Q: What does DFT (r2SCAN) give for BaTe4O9 (#15)?
A: The formation energy is -1.46 eV per atom.

Q: What does DFT (r2SCAN) give for SrGaF6 (#166)?
A: The reflectance (450 nm) is 2 %, the reflectance (550 nm) is 2 %, the reflectance (633 nm) is 14 % and the reflectance (650 nm) is 18 %.

Q: What does r2SCAN+rVV10 shifted to the HSE06 gap give for BiIn2AlSe6 (#15)?
A: The refractive index at long wavelengths is 2.82, the electronic permittivity is 7.93, the refractive index at 589 nm is 3.28, the birefringence at long wavelengths is 0.160, the birefringence at 589 nm is 0.351 and the onset of direct absorption at 1 per μm is 2.24 eV.

Task: estimate the DFT (r2SCAN) result for Ni2SbAs (#57).
Answer: width of hyperbolic range 0.00 eV and mean interband ε2 from 800 to 2500 nm 35

Q: What does GW (G₀W₀@HSE06) give for Ge5TeSe4 (#12)?
A: The calculated band gap is 0.43 eV.

Task: estimate the DFT (r2SCAN) result for Nb2MoFe (P4/mmm).
Answer: colour CIELAB (L*) 81, colour CIELAB (a*) -1, colour CIELAB (b*) 0.00 and colour CIELAB (C*) 1

Task: estimate the DFT (r2SCAN) result for LaNiIn (Pnma).
Answer: interband ε2 (0.5 eV) 43, interband ε2 (0.75 eV) 42, interband ε2 (1 eV) 41, interband ε2 (1.25 eV) 39, interband ε2 (1.5 eV) 27 and interband ε2 (2 eV) 22

Task: estimate the DFT (r2SCAN) result for Pd6Au2BP (#148).
Answer: absorption of a small sphere in water (400 to 700 nm) 16 μm²/μm³ and absorption of a small sphere in water (700 to 1350 nm) 4.8 μm²/μm³

Q: What does r2SCAN+rVV10 give for Cs3RbK2As2 (#156)?
A: The mean Bader charge (Cs) is 0.60 e, the mean Bader charge (Rb) is 0.68 e, the mean Bader charge (K) is 0.70 e and the mean Bader charge (As) is -1.94 e.

Task: estimate the DFT (r2SCAN) result for LiCeAc2S5 (#36).
Answer: net magnetic moment 0.00 μB per atom

Task: estimate the DFT (r2SCAN) result for HoNi5Ge3 (Pnma).
Answer: plasma frequency 2.69 eV, rms Fermi velocity 2.98 ×10⁵ m/s, resistivity times mean free path 21.5 ×10⁻¹⁶ Ω m², lowest plasma frequency 1.92 eV, highest plasma frequency 3.63 eV and resistivity times mean free path along best axis 12.3 ×10⁻¹⁶ Ω m²

Task: estimate the DFT (r2SCAN) result for La2Pt7Al12 (#174).
Answer: formation energy -1.08 eV per atom

Task: estimate the DFT (r2SCAN) result for Y3ZnGa3Sn2 (#189).
Answer: volume 22.2 Å³ per atom

Q: What does r2SCAN+rVV10 give for C31H32BrN3O3 (#1)?
A: The elastic constant (C11) is 19.2 GPa, the elastic constant (C12) is 8.5 GPa, the elastic constant (C13) is 10.0 GPa, the elastic constant (C22) is 19.0 GPa, the elastic constant (C23) is 9.6 GPa and the elastic constant (C33) is 14.5 GPa.

Task: estimate the DFT (r2SCAN) result for Y2Ni4CuAs3 (#115).
Answer: plasma frequency 3.63 eV, rms Fermi velocity 4.01 ×10⁵ m/s, resistivity times mean free path 16.0 ×10⁻¹⁶ Ω m², lowest plasma frequency 2.50 eV, highest plasma frequency 4.07 eV and resistivity times mean free path along best axis 12.7 ×10⁻¹⁶ Ω m²

Q: What does r2SCAN+U give for Sr4MnFe3O12 (#229)?
A: The colour CIELAB (L*) is 53, the colour CIELAB (a*) is 7, the colour CIELAB (b*) is -18 and the colour CIELAB (C*) is 19.

Q: What does DFT (r2SCAN) give for RbZn4Sb3O12 (R3)?
A: The formation energy is -1.67 eV per atom.

Task: estimate the hybrid DFT (HSE06) result for PbFe2V2O8F2 (#12).
Answer: calculated least direct gap 3.13 eV and calculated band gap with spin-orbit coupling 3.11 eV

Task: estimate the r2SCAN+rVV10 result for BaAgI3 (#12).
Answer: energy above hull 43 meV/atom, cohesive energy 3.27 eV/atom, density 5.18 g/cm³ and formation energy with spin-orbit coupling -1.306 eV/atom

Task: estimate the r2SCAN+rVV10 shifted to the HSE06 gap result for ZrS2Br12 (R-3m).
Answer: refractive index at long wavelengths 2.24, electronic permittivity 5.00, refractive index at 589 nm 2.51, birefringence at long wavelengths 0.350, birefringence at 589 nm 0.501 and onset of direct absorption at 1 per μm 2.79 eV

Q: What does DFT (r2SCAN) give for Ba8Ca2Mg (C2/m)?
A: The mean Bader charge (Ba) is 0.41 e, the mean Bader charge (Ca) is -0.86 e and the mean Bader charge (Mg) is -1.53 e.

Task: estimate the DFT (r2SCAN) result for Y5RhPd2 (Pbam).
Answer: interband ε2 (3 eV) 10 and interband ε2 (5 eV) 5.9

Q: What does DFT (r2SCAN) give for K2OsNCl5 (#62)?
A: The electrons per atom (filled shells, Cl 3p) is 5.5 and the band centre from the valence band top (filled shells, Cl 3p) is -2.39 eV.

Task: estimate the DFT (r2SCAN) result for Mg7Cu2Ga2 (C2/m).
Answer: interband ε2 (0.5 eV) 133, interband ε2 (0.75 eV) 92, interband ε2 (1 eV) 75, interband ε2 (1.25 eV) 56, interband ε2 (1.5 eV) 38 and interband ε2 (2 eV) 21